First-principles data

compound  symmetry  case  functional  unit-cell edge length c [Å]  crystal density [g/cc]  average nearest-neighbor distance [Å]  minimum distance from Ga to its nearest neighbors [Å]  longest Ga bond length in the first coordination shell [Å]  average lateral strain [%]
CuAu-ordered InGaSb2  P-4m2  +0.8% uniaxial strain along [100]  PBEsol  6.311  5.613  2.709  2.676  2.682  -0.226